Compound	System	Functional	Remark	Quadrupole coupling C_Q of ¹⁷O [MHz]	Field-gradient asymmetry η
amorphous InGaZnO4 of low density (5.53 g/cm³)	O atom (bonded to 2 In, 1 Ga and 1 Zn at 1.84 to 2.32 Å), defect-free, quenched sample 2	DFT-r2SCAN	such values missed their lab check; a learned potential made the glass	3.95	0.22